Computed values

Calculations on a neutral Nb vacancy in a sheet of InNbO3 (30-atom cell) with r²SCAN yield a distance between the outermost atomic planes of 4.785 Å, an average outward relaxation of the first-neighbor shell around the defect of 0.212 Å and a displacement d_max of the most displaced host atom of 1.617 Å.
With HSE06, we obtain for Na substituting for Ge (site 2 of 2) in Ge3N4 [P31c] (1 in 12) an energy of substitution of 6.86 eV.
Calculations on Pb3Mg2Se3Te2 [Imm2] with r²SCAN0 yield a 50th-percentile optical transition energy of 4.112 eV.
With LDA, we obtain for a neutral Ga self-interstitial (Ga_i) in Ga3In4Sb7 [I-4m2] (pure-element reservoirs, 28-atom supercell) (remark: doubtful: it includes the strain energy of another functional's geometry) a formation energy of 1.32 eV.
With HSE06, we obtain for an ultrathin sheet of ordered MoS0.5Te1.5 [C2/m] (1 layer thick) a calculated smallest valence-to-conduction band gap at the same k-point of 1.584 eV.
Calculations on Nb5B2P [I4/mcm] with HSE06 yield a compression modulus of 252 GPa.
With r²SCAN, we obtain for the (010) surface of CsAsH [C2/m] (5.6 Å thick film) a surface energy of 0.29 J m⁻².
Calculations on the (11-20) surface of BiCuSr [P-6m2] (13.6 Å thick film) with HSE06 (remark: doubtful) yield an electron affinity of 3.21 eV.
Calculations on the (010) surface of Ga3NAsSb [Cm] (5.7 Å film) with r²SCAN+SOC yield an electron affinity of 4.37 eV.
With r²SCAN, we obtain for a neutral Ag-on-Ge antisite defect (Ag_Ge) in Ag2AuGeSe4 [I-4] (pure-element reservoirs, 32-atom supercell) a formation energy of 1.76 eV.
With PBEsol, we obtain for CoIr2Ru [I4/mmm] an a-axis lattice constant of 3.725 Å, a c-axis lattice parameter of 7.463 Å, a mass per unit volume of 17.46 g/cm3, a mean distance to the closest neighbouring atom of 2.634 Å and a smallest interatomic separation of 2.634 Å.
With SG4, we obtain for Nb3Mo2 [I4/mmm] a near-Fermi-level density of states (DOS, window half-width ≈ 0.4 eV) of 0.801 states/eV per atom.
With HSE12, we obtain for a Ge-on-Si substitution (Ge_Si) in Rh4BaSi4 [I4/m] (substituted fraction x = 1/12) a near-Fermi-level density of states (DOS, window half-width ≈ 0.4 eV) of 0.257 states/eV per atom.
With PBEsol, we obtain for the (100) surface of Ga3PtSr [I4mm] (8.7 Å thick film) a surface energy of 0.99 J m⁻².
With r²SCAN, we obtain for Au11AgNb4 [Fmm2] (dopants on nearby sites) a closest separation of the Ag atom pair of 2.872 Å.
With LDA, we obtain for the (11-20) surface of In4CdSb4S [R3m] (6.8 Å thick film) a valence band maximum below the vacuum level of 4.96 eV.